{"formula": "YScGeO₅(100) slab", "sg": "No. 15", "case": "O termination above O and YScGeO, from the bulk band edges", "xc": "DFT (r2SCAN)", "conduction band minimum below the vacuum level [eV]": 2.73}
{"formula": "Be₄Te₃Se", "sg": "No. 115", "case": "Li_Be defect, at (x, y, z) = (0, 0.5, 0.61), Wyckoff 2g", "xc": "r²SCAN with HSE06 band edges", "(0/−) charge transition level above the VBM [eV]": 0.10, "(0/−) charge transition level below the CBM [eV]": 2.53}
{"formula": "SrAu3In3", "sg": "Pmmn", "case": "(001) surface, ending in Sr over In", "xc": "DFT (r2SCAN)", "work function Φ [eV]": 2.81}
{"formula": "Zn₃BeO₄(110) slab", "sg": "No. 31", "case": "BeO termination above ZnO, from the bulk band edges", "xc": "DFT (r2SCAN)", "conduction band minimum below the vacuum level [eV]": 4.36}
{"formula": "InTaF₆(110) slab", "sg": "No. 225", "case": "2 F termination above InTaF₂", "xc": "DFT (r2SCAN)", "surface energy per unit area [J/m²]": 0.07}
{"formula": "C₁₂H₈CdN₁₀S₂", "sg": "No. 41", "xc": "r²SCAN+rVV10", "E_exfol [meV Å⁻²]": 19.5, "exfoliation energy per atom [meV/atom]": 26, "monolayer IP [eV]": 4.70, "single-layer electron affinity [eV]": 2.31}
{"formula": "Nb₀.₇₅Zr₂.₂₅Zn₃N", "sg": "No. 227", "case": "chemically disordered alloy", "xc": "DFT (r2SCAN)", "E_form [eV atom⁻¹]": -0.78}
{"formula": "Zr₂Ni₂InSb(112) slab", "sg": "No. 122", "case": "InSb termination above 2 Ni, from the bulk band edges", "xc": "hybrid DFT (HSE06)", "conduction band minimum below the vacuum level [eV]": 4.21}